DFT results

| Formula | Symmetry | System | Functional | E_vac − E_VBM [eV] |
|---|---|---|---|---|
| BiMg2MnO6 (bismuth magnesium manganese oxide) | R3, #146 | (2-1-13) surface plane, outermost layer Bi, subsurface 2 O, from the bulk band edges | r2SCAN meta-GGA | 4.15 |
| BaRh2Si9 (barium rhodium silicide) | C2/c, #15 | (001) surface plane, outermost layer Si, subsurface 2 Si, from the bulk band edges | HSE06 hybrid DFT | 4.47 |
| orthorhombic barium metaniobate | C2221, #20 | (001) surface plane, outermost layer half a layer of O, subsurface O, from the bulk band edges | r2SCAN meta-GGA | 7.49 |
| Na2CdCl4 (sodium cadmium chloride) | Pbam, #55 | (110) surface plane, outermost layer Na, subsurface Cl, from the bulk band edges | HSE06 hybrid DFT | 7.65 |
| CaLa2PtO6 | P21/c | (010) surface, ending in O over O and La, from the bulk band edges | HSE06 hybrid DFT | 5.79 |
| ordered SrTe0.75Se0.25 | P2/c, #13 | (10-1) surface plane, outermost layer Sr4Te3Se, subsurface Sr4Te3Se, from the bulk band edges | r²SCAN+rVV10 | 4.65 |
| Ag2HgSiS4 | Pmn21 | (120) surface, ending in Ag over S, Hg (out of HgS), S (out of HgS) and S, from the bulk band edges | r2SCAN meta-GGA | 5.49 |
| Cd3BeS4 (cadmium beryllium sulfide) | I-42m, #121 | (110) surface plane, outermost layer CdBeS2, subsurface S, from the bulk band edges | HSE06 hybrid DFT | 6.80 |
| delafossite copper aluminum oxide | R-3m, #166 | (01-18) surface plane, outermost layer O, subsurface CuAl, from the bulk band edges | HSE06 hybrid DFT | 5.61 |
| C3H4KN3OS3 | P-1, #2 | (011) surface plane, outermost layer H (out of HN), subsurface S (out of HS), H (out of HS), N (out of HN) and C, from the bulk band edges | HSE06 hybrid DFT | 6.20 |
| ZnSrSbF | P4/nmm, #129 | (101) surface plane, outermost layer Sr, subsurface ZnF, from the bulk band edges | HSE06 hybrid DFT | 2.87 |
| CaIn2As2 | R-3m | (0001) surface, ending in In over As, from the bulk band edges | HSE06 hybrid DFT | 4.16 |
| Mg14CdZnO16 (magnesium cadmium zinc oxide) | Pmmm, #47 | (100) surface plane, outermost layer Mg8O8, subsurface Mg6CdZnO8, from the bulk band edges | HSE06 hybrid DFT | 4.76 |
| Ag2PdF4 (silver palladium fluoride) | I4/mmm, #139 | (301) surface plane, outermost layer 2 F (out of AgF2), subsurface Ag (out of AgF2) and Pd, from the bulk band edges | r2SCAN meta-GGA | 6.96 |
| Rb2PbSe2O8 | R-3m, #166 | (10-11) surface plane, outermost layer half a layer of Pb, subsurface Rb, from the bulk band edges | r2SCAN meta-GGA | 5.95 |
| Na3NiH5 (sodium nickel hydride) | Cmcm, #63 | (111) surface plane, outermost layer Na, subsurface Na, from the bulk band edges | r2SCAN meta-GGA | 2.24 |
| cesium dinitramide (CsN3O4) | Pca21, #29 | (010) surface plane, outermost layer Cs, subsurface O, O and N, from the bulk band edges | HSE06 hybrid DFT | 6.94 |
| PtAsP | P213, #198 | (100) surface plane, outermost layer AsP, subsurface Pt, from the bulk band edges | HSE06 hybrid DFT | 5.73 |
| RbCaBr3 | Pnma | (010) surface, ending in Br over Ca, from the bulk band edges | r²SCAN+rVV10 | 6.95 |
| K2GeAs2 | Ibam, #72 | (130) surface plane, outermost layer K, subsurface As and As, from the bulk band edges | HSE06 hybrid DFT | 2.86 |
| BaYCuSe3 (barium yttrium copper selenide) | Cmcm, #63 | (011) surface plane, outermost layer Cu, subsurface Se, from the bulk band edges | HSE06 hybrid DFT | 5.72 |
| δ-germanium disulfide | - | (112) surface plane, outermost layer 0.5 S (out of 5 S), subsurface Ge, 4.5 S (out of 5 S) and 3 S, from the bulk band edges | HSE06 hybrid DFT | 7.55 |
| ordered InAs0.25P0.75 | Amm2, #38 | (001) surface plane, outermost layer half a layer of In, subsurface 2 P, from the bulk band edges | HSE06 hybrid DFT | 5.03 |
| SrAu2O4 (strontium gold oxide) | I41/a, #88 | (110) surface plane, outermost layer half a layer of Au, subsurface O, from the bulk band edges | r2SCAN meta-GGA | 6.48 |
| Ir4Ge5 (iridium germanide) | P-4c2, #116 | (100) surface plane, outermost layer Ge, subsurface Ge and 4 Ir, from the bulk band edges | r2SCAN meta-GGA | 4.58 |
| NiTi2O5 (nickel titanium oxide) | Cmcm, #63 | (110) surface plane, outermost layer 2 O, subsurface O, from the bulk band edges | HSE06 hybrid DFT | 7.09 |
| ordered Zr0.5Ti0.5O2 | P2/c, #13 | (10-1) surface plane, outermost layer O, subsurface ZrTiO2, from the bulk band edges | r2SCAN meta-GGA | 7.34 |
| MnBiGeO5 | C2/c, #15 | (001) surface plane, outermost layer half a layer of Mn, subsurface O, from the bulk band edges | r²SCAN+U | 6.61 |
| yttrium oxytungstate (Y2WO6) | P212121, #19 | (011) surface plane, outermost layer half a layer of O, subsurface half a layer of O and WO, from the bulk band edges | HSE06 hybrid DFT | 8.54 |
| La10S19 (lanthanum sulfide) | P42/n, #86 | (101) surface plane, outermost layer half a layer of S, subsurface LaS, from the bulk band edges | r2SCAN meta-GGA | 4.93 |
| Cu2CdGeTe2Se2 | C2 | (11-1) surface, ending in CuSe over CuTe, from the bulk band edges | HSE06 hybrid DFT | 5.84 |
| BaGaAlTe4 (barium gallium aluminum telluride) | P4/nbm, #125 | (110) surface plane, outermost layer half a layer of Ba, subsurface Te, from the bulk band edges | HSE06 hybrid DFT | 4.21 |